Computed values

crystal	case	method	remark	result
rearranged form of bare β-Si3N4(0001), after replacing 2 N by 3 O at 4.0 places per nm²	periodic surface cell, 1.50 nm² in area	r²SCAN+rVV10	a rebuilt layer, which a real surface needn't reach; from a provisional projection	mean ICOHP of the intact back bonds to N before the modification (surface Si bonded to 1 O of the added atoms) -7.75 eV; mean ICOHP of the intact back bonds to N after the modification (surface Si bonded to 1 O of the added atoms) -8.15 eV
F-adsorbed GaN(101̄0) (θ = 6.1 F/nm², initially adsorbate-free surface)	periodic surface cell, 0.99 nm² in area	r²SCAN+rVV10	a rebuilt layer, which a real surface needn't reach; from a provisional projection	mean ICOHP of the intact back bonds to N before the modification (surface Ga bonded to 1 F of the added atoms) -6.12 eV; mean ICOHP of the intact back bonds to N after the modification (surface Ga bonded to 1 F of the added atoms) -6.03 eV
initially bare AlN(101̄0), after replacing 4.3 N per nm² by 3 Br each	periodic surface cell, 0.93 nm² in area	r²SCAN+rVV10	a rebuilt layer, which a real surface needn't reach; from a provisional projection	mean ICOHP of the intact back bonds to N before the modification (surface Al bonded to 1 Br of the added atoms) -5.81 eV; mean ICOHP of the intact back bonds to N after the modification (surface Al bonded to 1 Br of the added atoms) -5.65 eV